Simulation summary

We ran LAK on r²SCAN geometries on Hf-doped InGaZnO4 (R3m, 4% of In sites, 4.9×10²⁰ cm⁻³) (Ga and Zn on distinct layers, neutral supercell dopants, host r2SCAN lattice constants, 3m site symmetry, SOC neglected) (remark: not checked against measurements; another form is close in energy, and other methods may prefer it) and found that its impurity scattering potential for electrons (rms matrix element times cell volume) at q = 0.50 Å⁻¹ and 0.80 eV from the conduction band edge is 14 eV Å³.